r²SCAN+rVV10 run on isolated Ta adatom on Pt(111) under 3% biaxial compressive strain (remark: the program warned about an electronic state) finished: minimum adatom–Pt distance at the TS of the lowest-barrier hop = 2.34 angstrom, transition-state height above the clean surface's topmost atom, for the lowest-barrier hop = 1.77 angstrom, net Bader charge at the saddle point of the lowest-energy hopping path = 1.43 e, absolute Hirshfeld spin moment of the adatom at the saddle point of the easiest hop = 0.00 μ_B
DFT-PBEsol run on N diffusion along the coincidence interface of Cu(111) with Ta-terminated trigonal Ta2N(0001), periodic interface cell with 13:9 surface cells, 13.9° between the lattices, Ta2N strain -1.2% × -1.2% (remark: the same calculation in r2SCAN missed its lab check; an idealized interface; some host atoms leave their sites in the lowest form) finished: ΔE_seg (reference: most stable solute site in bulk Cu, negative = segregation favored) = -2.57 eV
r²SCAN + one-dimensional multiphonon theory with HSE06 coupling run on rutile TiO2 [P42/mnm], Fe on Ti's site, net spin 3 μB at charge +1 and 4 μB at charge 0 (remark: one charge is never the lowest (negative U); the spin is unsure; depends on the cell's size; the host also self-traps holes; other routes probably dominate; such values missed their lab check badly, and real capture can be far faster) finished: direct NMP hole capture cross section, 300 K, charge state 0 = 3e-18 cm²
binary-encounter-Bethe (BEB) theory on G0W0 levels//ωB97X-D3(BJ) run on gaseous AlCl2(AsH3), name: (arsine)dichloroaluminium (remark: not checked against measurements) finished: total EI cross section (50 eV) = 15.5 Å², total EI cross section (70 eV) = 15.6 Å², total EI cross section (100 eV) = 14.5 Å², total EI cross section (200 eV) = 10.7 Å², total EI cross section (500 eV) = 5.96 Å², total EI cross section (1000 eV) = 3.53 Å²
harmonic transition-state theory on rev-vdW-DF2 run on decomposition of adsorbed SiI2N(C(CH3)(NCH3))(CH3) to adsorbed N,N'-dimethylacetamidinate and adsorbed SiI2 over the Co/Si-terminated (110) surface of CoSi2, Me-amd: N,N'-dimethylacetamidinate (remark: this method missed its lab check on barriers; an adsorbate has partly split) finished: log10 of the reverse rate coefficient in s⁻¹ per surface site at 300 °C, for unit coverages of the reacting species = 5.8
r²SCAN+rVV10//rev-vdW-DF2 run on Ir(hfac)(CO)2(ads) → Ir(CF3C(O)CC(CF3)O)(CO)2(ads) + H(ads) on Ir(111) bearing 5.6 CO per square nanometre, 1.61 nm² cell, hfac: hexafluoroacetylacetonate (remark: the same calculation in rev-vdW-DF2 missed its lab check on clean surfaces' barriers; it binds differently on the clean surface) finished: ΔETS relative to the clean surface (gas-phase reference for both) = 0.93 eV
rev-vdW-DF2 run on C2H2* on Al/Co-terminated CoAl(110) precovered with 7.7 Al(CH3)/nm², 0.91 nm² of surface per periodic cell finished: nearest surface Al distance from adsorbate C = 2.03 angstrom, nearest surface Co distance from adsorbate C = 2.02 angstrom, r_max(C–H), adsorbate-internal bonds = 1.11 angstrom, C-C bond length of the adsorbed species = 1.40 angstrom
r²SCAN+rVV10 run on wz-BeO with a cation-site Mg concentration of 8.33%, zero external stress, single Be44Mg4O48 SQS cell, concerted ferroelectric switching via layered hexagonal geometry finished: c-axis spontaneous polarization, half the polarization change on switching = 117.6 μC/cm², anion switching displacement relative to the cations (mean) = 1.060 angstrom, effective charge of an anion over its travel = -1.99 e
DFT-r2SCAN run on TaN [#187], cleavage along a (10-10) plane decorated with C interstitials, WC-type, 1/4 C per primitive surface cell (2.95 per nm²), neutral, cleavage plane between layers spaced 1.70 Å, one side N-terminated, the other Ta-terminated (remark: r2SCAN probably overstates the clean faces' magnetism) finished: largest local moment μ_max for a cleavage gap opened by 0.9 Å without relaxation = 0.21 μ_B, largest local moment μ_max for a cleavage gap opened by 1.4 Å without relaxation = 0.47 μ_B, largest local moment μ_max for a cleavage gap opened by 2.2 Å without relaxation = 0.49 μ_B, largest local moment μ_max in the unrelaxed, widely separated halves = 0.46 μ_B
RPBE//rev-vdW-DF2 run on H2/Ru(10-15) precovered with dmbd at a density of 1.8 nm⁻², 1.69 nm² cell, dmbd: 2,3-dimethylbutadiene (remark: the same calculation in rev-vdW-DF2 missed its lab check on clean surfaces; an adsorbed state may be short-lived; it may split as it lands; the clean surface's cell may differ in width) finished: weakening of adsorption relative to the clean surface (positive if weaker) = 0.08 eV
DFT-r2SCAN run on a-InZnO (In:Zn = 1:5), O atom (neighbours Zn at 1.90 Å (which has 4 O), Zn at 1.95 Å (4 O), In at 2.06 Å (5 O); 2.81 Å from the defect) at an O vacancy holding two H (charge 0; as two H on metals; the missing O was bonded to 4 Zn; nearest metals Zn at 1.9 Å, Zn at 1.9 Å, Zn at 2.3 Å, Zn at 2.4 Å and Zn at 3.1 Å) (remark: such values missed their lab check; a learned potential made the glass) finished: ¹⁷O QCC (C_Q) = 2.27 MHz, η (EFG) = 0.77
ωB97M-V//r²SCAN+rVV10 run on clean m-ZrO2(-111), ligand transfer O* + COCl2 → O-COCl* + Cl*, which hands Cl to a top Zr atom (originally bonded to 6 O), simulation cell with a 1.33 nm² cross-section parallel to the surface (remark: not checked against measurements) finished: pre-reaction adsorption energy, negative for a bound state = -0.91 eV, ΔE from the separated reactants to the product = -3.07 eV
DFT-r2SCAN run on a-InGaO (In:Ga = 3:1), In atom (bonded to 5 O; 3.93 Å from the defect) at an O vacancy with one H 3.6 Å away (charge -1; as H on metal; the missing O was bonded to 3 In and 1 Ga; the metals nearest to the vacant site are Ga at 1.3 Å, In at 1.7 Å, In at 2.6 Å, In at 2.6 Å and In at 3.7 Å) (remark: not checked against measurements; a learned potential made the glass; metals trap two of the electrons, and in HSE06 such forms are almost never as stable as charge +1; without the cell's charged background, about 0.2 eV higher per unit of positive charge; with the core hole its sign may differ) finished: initial-state In 1s binding energy relative to the average for indium in the defect-free film = 0.18 eV, initial-state In 1s core-level binding energy shift relative to the same atom in the defect-free structure = 0.01 eV
HSE06-D3(BJ)//r²SCAN+rVV10 run on hydroxylated (101) surface of α-cristobalite SiO2, 4.9 OH nm⁻², all single silanols, reaction O-Sb(OEt)2* + H → O-Sb(OEt)(OCHMe)* + H2 (hydrogen abstraction by a radical; following O-H* + Sb(OEt)3 → O-Sb(OEt)2* + EtOH; the grafted Sb is bonded to one O of the surface), cell cross-section 1.63 nm² parallel to the surface (remark: not checked against measurements) finished: adsorption energy prior to reaction, negative for binding = 0.05 eV, reaction energy ΔE, separated reactants → separated products = -0.31 eV, reaction energy excluding product desorption (separated reactants to adsorbed products) = -0.38 eV, energy cost of desorbing the gaseous product from the surface = 0.07 eV
PBEsol on rescaled r²SCAN geometries run on Ru2Al3 [#139], unsupported nanowire of diameter 0.63 nm with its axis along [100], made, wire stoichiometry Al4Ru3, 7 atoms in the 1D unit cell (remark: not checked against measurements) finished: E − E_bulk per atom (0 K, μ of excess atoms set to that of metallic Ru) = 1.461 eV per atom, excess energy per unit nominal surface area at 0 K with metallic ruthenium as the reference for surplus atoms = 2.72 J m-2
rev-vdW-DF2 on r²SCAN+rVV10 geometries run on S/h-BN (one atom on a free-standing monolayer with a single B vacancy) (remark: r2SCAN+rVV10 missed the one such barrier measured; partly strain, at r2SCAN+rVV10's lattice constant) finished: relative energy ΔE at the permeation TS (vs. free atom) = -4.16 eV, TS energy for passing through the layer relative to the pristine-layer adatom = -3.18 eV
DFT-HSE06 run on chlorine incorporated in place of oxygen in an amorphous oxide of In, Ga and Zn in the atomic ratio 2:1:1 (remark: a learned potential made the glass; not checked against measurements; the sites that gave a value needn't be typical) finished: standard deviation over sites of the Fermi level, counted upwards from the conduction band minimum, at which the ion takes two electrons and parts into a neutral O vacancy and a distant ion (charge +1) = 0.27 eV
PBEsol at r²SCAN's lattice run on HfZrO4 [Pc], N on O's site next to Ti on Hf's site, polar orthorhombic phase, Hf and Zr in alternate (001) planes, charge +1, at a 3-fold site of O, C1 symmetry, local vibrational mode: the only one, mainly a stretch of O-N (remark: its lab check passed, but had no case like this; may lie within the host's longitudinal optical band) finished: harmonic vibrational frequency = 843 1/cm
r²SCAN ΔSCF on r²SCAN+rVV10 geometries run on pristine (10-10)-oriented slab of wurtzite-phase ZnO, C atom (in C4H10AlO; bonded to 3 H and Al) of the adsorbed product of the step AlMe2(OiPr) → AlMe(OiPr)* + Me*, adsorbed at an areal density of 0.75/nm² (remark: not checked against measurements; the product may have lower forms) finished: C 1s core-electron binding energy shift (ΔCEBE) relative to C attached to 3 H and Al in an isolated (CH3)2AlOCH(CH3)2 molecule = -0.90 eV, initial-state part of the C 1s shift (relative to C bonded to 3 H and Al in gaseous AlMe2(OiPr)) = 0.25 eV, final-state C 1s core-level shift contribution relative to the C bonded to 3 H and Al in free AlMe2(OiPr) molecules = -1.15 eV
G0W0@ωB97X-D3(BJ)//ωB97X-D3(BJ) run on gaseous SnMe3(SiCl3), name: trimethyl(trichlorosilyl)tin (remark: not checked against measurements) finished: electron binding energy of occupied level 8, numbered downward from the highest with degenerate levels taken together = 14.4 eV, electron binding energy of occupied level 9, numbered downward from the highest with degenerate levels taken together = 14.4 eV, electron binding energy of occupied level 10, numbered downward from the highest with degenerate levels taken together = 15.5 eV, electron binding energy of occupied level 11, numbered downward from the highest with degenerate levels taken together = 17.6 eV, electron binding energy of occupied level 12, numbered downward from the highest with degenerate levels taken together = 22.2 eV, electron binding energy of occupied level 13, numbered downward from the highest with degenerate levels taken together = 22.7 eV
DFT-r2SCAN run on amorphous Ga-Zn oxide (Ga:Zn = 2:1), Ga atom (bonded to 4 O; 3.33 Å from the defect) at interstitial H (charge -1; as H on metal; nearest metals Ga at 1.5 Å, Ga at 3.3 Å, Zn at 3.3 Å, Ga at 3.3 Å and Ga at 3.4 Å) (remark: such values missed their lab check; a learned potential made the glass; usually not the lowest form at this charge; includes a lasting rearrangement of the glass) finished: ⁷¹Ga quadrupole coupling constant (C_Q) = 8.0 MHz, η (EFG) = 0.67
DFT-r2SCAN run on In-Ga-Zn oxide (amorphous, 5:1:6 metal atomic ratio), Zn atom (bonded to 5 O; 3.96 Å from the defect) at an O vacancy holding two H (charge +2; as one H on metal and a hydroxyl; the missing O was bonded to 4 Zn; nearest metals Zn at 1.9 Å, Zn at 1.9 Å, Zn at 2.0 Å, Zn at 2.0 Å and Ga at 3.6 Å) (remark: such values missed their lab check; a learned potential made the glass; the sign means little, as η is near 1) finished: ⁶⁷Zn NQCC (C_Q) = 13.7 MHz, η (EFG) = 0.99
G0W0@ωB97X-D3(BJ)//ωB97X-D3(BJ) run on gaseous ZnH(SH), name: hydrido(sulfanyl)zinc finished: electron binding energy of occupied level 1, numbered downward from the highest with degenerate levels taken together = 9.8 eV
CCSD(T)//ωB97X-D3(BJ) run on gaseous Ge(OMe)4, name: tetramethoxygermane (remark: not checked against measurements) finished: ionization energy without geometry relaxation = 10.55 eV, adiabatic ionization energy = 9.68 eV, AEA = -0.14 eV, first VDE of the corresponding monoanion = 1.94 eV
rev-vdW-DF2 run on the reaction SiH3Cl* → SiH2Cl* + H* on Si-terminated PtSi(011) (axes b < a < c) precovered with 5.1 F per nm², 1.58 nm² cell (remark: this method missed its lab check on clean surfaces' barriers; it binds differently on the clean surface; the top lies below the separated reactants or products) finished: ΔETS relative to the clean surface (gas-phase reference for both) = 0.09 eV
DD-r²SCAN run on zinc-blende AlAs [F-43m], vanadium (V, which isn't a vacancy) on Al's site, in its lowest form at each charge (remark: not checked against measurements) finished: diagonal component of the isotropic elastic dipole tensor, P11 = P22 = P33 (charge state 0, positive for lattice expansion) = 1.3 eV
DFT-HSE06 run on monoclinic HfO2 [P21/c], Lu on Hf's site next to Zr on Hf's site, charge 0, spin 1/2, about C1 symmetry, nucleus: O with 3 Hf at 2.04 to 2.17 Å, 2.7 Å from the atom with the most spin finished: PAW-sphere p spin population of the atom = 0.064 electrons
transition-state theory on r²SCAN+rVV10 run on single adatom of W on Cu(111) with one quarter of its top-layer sites taken by Co (remark: not checked against measurements; the adatom is metastable, as it's lower once it enters or rearranges the surface; the added element's arrangement is assumed; the prefactor is assumed, and may be tenfold off) finished: surface-diffusion hop rate per path, lowest-barrier direction, 25 °C = 4.5e-05 s⁻¹, surface-diffusion hop rate per path, lowest-barrier direction, 100 °C = 0.16 s⁻¹, surface-diffusion hop rate per path, lowest-barrier direction, 250 °C = 1900 s⁻¹, surface-diffusion hop rate per path, lowest-barrier direction, 400 °C = 360000 s⁻¹
HSE06 on r²SCAN geometries run on a-InZnO (In:Zn = 2:1), In atom (with a share of the trapped electrons; neighbours O at 2.07, 2.11 and 2.15 Å; nearest metal In at 2.94 Å; 3.76 Å from the defect) at an O vacancy holding one H (charge -1; as H on metal; the missing O was bonded to 3 In and 1 Zn; nearest metals In at 1.8 Å, In at 2.3 Å, Zn at 2.7 Å, In at 3.7 Å and In at 3.8 Å) (remark: such values missed their lab check, which had only other elements; a learned potential made the glass; it may ionize in a larger cell; metals trap two of the electrons, and in HSE06 such forms are almost never as stable as charge +1) finished: C_Q (e²qQ/h) of ¹¹⁵In = -215 MHz, η (EFG) = 0.69
DFT-PBEsol run on tetragonal P42/nmc phase of HfO2 with 6.25% of its cations replaced by La, one adjacent cation plane after another along the c axis of the polar phase, and 1.56% of its O atoms removed for charge neutrality, supercell of Hf30La2O63, σij = 0 for all components (remark: not checked against measurements; the tetragonal cell is distorted, and is tetragonal only on average) finished: mean optical dielectric constant = 5.14
CCSD(T)//ωB97X-D3(BJ) run on gas-phase dissociative electron attachment e⁻ + Mg(SiMe3)Cl → MgCl + SiMe3⁻ (remark: not checked against measurements) finished: 0 K thermochemical threshold energy = 1.57 eV
r²SCAN+rVV10 run on wz-ZnO:Li,Y with 8.33% Li and 8.33% Y as percentages of all cation sites, zero external stress, single Zn40Li4Y4O48 SQS cell, concerted ferroelectric switching via layered hexagonal geometry finished: cell volume per cation at the saddle point = 23.19 Å3, (c/a)_TS = 1.311, theoretical band gap Eg (at the transition state) = 1.42 eV